Calculated properties

| Formula | Case | Theory | Remark | Result |
|---|---|---|---|---|
| the gas-phase reaction BHI2 → BI + HI | - | r2SCAN+rVV10//PBE0-D3(BJ) | not checked against measurements | reaction enthalpy at 298 K 355.5 kJ/mol |
| gas-phase reaction PtI2 → PtI + I | - | RPBE//PBE0-D3(BJ) | not checked against measurements; spin-orbit coupling is treated only roughly | reaction enthalpy at 298 K 235.3 kJ/mol |
| gas-phase reaction MoH2Cp2 + HOSiH2OSiH2OH → MoH(OSiH2OSiH2OH)Cp2 + H2 | second reactant: a molecular model of a pair of neighbouring silanols; surface modeled: silica | PW6B95-D3(BJ)//ωB97X-D3(BJ) | not checked against measurements | reaction enthalpy at 298 K -21.0 kJ/mol |
| gas-phase reaction MoOF4 + SiH(OSiH3)3 → MoH(O)F3 + SiF(OSiH3)3 | second reactant: a molecular model of a hydride; surface modeled: silica | CCSD(T)//ωB97X-D3(BJ) | not checked against measurements | reaction enthalpy at 298 K -51.4 kJ/mol |
| the gas-phase reaction HfF3 → HfF2 + F | - | ωB97M(2)//PBE0-D3(BJ) | not checked against measurements | reaction enthalpy at 298 K 643.0 kJ/mol |
| the gas-phase oxidative addition Rh(C2H4)Cp + SiH4 → RhH(C2H4)(SiH3)Cp | - | r2SCAN-D4//ωB97X-D3(BJ) | the same calculation in ωB97M-V missed its lab check on transition metals' reaction enthalpies | reaction enthalpy at 298 K -184.7 kJ/mol |
| gas-phase silylation Ru(dmpd)2 + SiH4 → Ru(SiH3)(dmpd) + Hdmpd | Hdmpd: 2,4-dimethyl-1,3-pentadiene, dmpd: 2,4-dimethylpentadienyl | PBE0-D3(BJ)//ωB97X-D3(BJ) | not checked against measurements | reaction enthalpy at 298 K 183.7 kJ/mol |
| gas-phase reaction HfI4 + SiH(OSiH3)3 → HfHI3 + SiI(OSiH3)3 | second reactant: a molecular model of a hydride; surface modeled: silica | PBE0-D3(BJ)//ωB97X-D3(BJ) | not checked against measurements | reaction enthalpy at 298 K 106.2 kJ/mol |
| gas-phase reaction Al(Me-amd)I2 → AlI2 + Me-amd | Me-amd: N,N'-dimethylacetamidinate | optB88-vdW//PBE0-D3(BJ) | not checked against measurements | reaction enthalpy at 298 K 459.8 kJ/mol |
| gas-phase silylation Al(CH3CH(CH3)O)(CH3)2 + Si2H6 → Al(CH3CH(CH3)O)(SiH3)(CH3) + SiH3CH3 | - | PBE0-D3(BJ)//ωB97X-D3(BJ) | not checked against measurements | reaction enthalpy at 298 K -0.2 kJ/mol |
| gas-phase protolysis Ni(CH2CHCH2)Cp + HCl → NiCpCl + CH3CHCH2 | - | PW6B95-D3(BJ)//ωB97X-D3(BJ) | the same calculation in ωB97M-V missed its lab check on transition metals' reaction enthalpies | reaction enthalpy at 298 K -78.1 kJ/mol |
| gas-phase reaction MoF5 → MoF4 + F | - | ωB97M(2)//PBE0-D3(BJ) | - | reaction enthalpy at 298 K 395.7 kJ/mol |
| gas-phase reaction Rh(acac)3 + HF → RhF(acac)2 + Hacac | acac: acetylacetonato | ωB97M(2)//PBE0-D3(BJ) | not checked against measurements | reaction enthalpy at 298 K 171.1 kJ/mol |
| the gas-phase oxidative addition Ru(CH2CHCHCH2)(CO)2 + HI → RuH(CH2CHCHCH2)I(CO)2 | - | PBE0-D3(BJ)//ωB97X-D3(BJ) | the same calculation in ωB97M-V missed its lab check on transition metals' reaction enthalpies; a species has a lower, rearranged form; the path may end in a higher isomer of the product | reaction enthalpy at 298 K -142.5 kJ/mol |
| gas-phase reaction MoO2Br2 + Si(OSiH3)3 → MoOBr2 + Si(O)(OSiH3)3 | second reactant: a molecular model of an E′ centre, which is a threefold Si with an unpaired electron; surface modeled: silica | ωB97M-V//ωB97X-D3(BJ) | not checked against measurements; the pair has a much lower bound form, so the molecule may stay on the site instead | reaction enthalpy at 298 K 53.2 kJ/mol; Gibbs energy of reaction at 100 °C and 1 bar 43.5 kJ/mol; Gibbs energy of reaction at 200 °C and 1 bar 41.2 kJ/mol; Gibbs energy of reaction at 300 °C and 1 bar 38.9 kJ/mol; Gibbs energy of reaction at 400 °C and 1 bar 36.7 kJ/mol |
| gas-phase ligand exchange Cu(Me-amd) + BH3 → CuH + BH2N(C(CH3)(NCH3))(CH3) | Me-amd: N,N'-dimethylacetamidinate | CCSD(T)//ωB97X-D3(BJ) | not checked against measurements | reaction enthalpy at 298 K -79.5 kJ/mol |
| gas-phase reaction ZrI4 + NH3 → ZrI3(NH2) + HI | - | ωB97M-V//PBE0-D3(BJ) | not checked against measurements | reaction enthalpy at 298 K 58.2 kJ/mol; Gibbs energy of reaction at 298 K and 1 bar 45 kJ/mol; Gibbs energy of reaction at 500 K and 1 bar 34 kJ/mol; Gibbs energy of reaction at 700 K and 1 bar 23 kJ/mol |
| the gas-phase reaction SiF2(CH3)2 → SiF2CH3 + CH3 | - | optB88-vdW//PBE0-D3(BJ) | - | reaction enthalpy at 298 K 383.4 kJ/mol |
| the gas-phase reaction BiMe3 + HF → BiMe2F + CH4 | - | CCSD(T)//PBE0-D3(BJ) | not checked against measurements | reaction enthalpy at 298 K -70.0 kJ/mol |
| gas-phase reaction SiH2F2 → SiF2 + H2 | - | rev-vdW-DF2//PBE0-D3(BJ) | not checked against measurements | reaction enthalpy at 298 K 119.7 kJ/mol |
| the gas-phase reaction Al(CH3CH(CH2)CH3)2(MeCp) → Al(MeCp) + CH3CH(CH3)CH2CH2CH(CH3)CH3 | - | ωB97M(2)//PBE0-D3(BJ) | not checked against measurements | reaction enthalpy at 298 K 24.3 kJ/mol |
| vapor-phase oxidative addition (OA) step IrCl3 + SiH4 → IrH(SiH3)Cl3 | - | PW6B95-D3(BJ)//ωB97X-D3(BJ) | the same calculation in ωB97M-V missed its lab check on transition metals' reaction enthalpies; a ground state's spin is unsure; a species has a lower, rearranged form; strong spin-orbit coupling is left out | reaction enthalpy at 298 K -106.1 kJ/mol |
| gas-phase reaction MoOF4 → MoOF3 + F | - | RPBE//PBE0-D3(BJ) | - | reaction enthalpy at 298 K 442.3 kJ/mol |
| gas-phase reaction SiEtF3 → SiHF3 + C2H4 | - | r2SCAN-D4//PBE0-D3(BJ) | not checked against measurements | reaction enthalpy at 298 K 151.5 kJ/mol |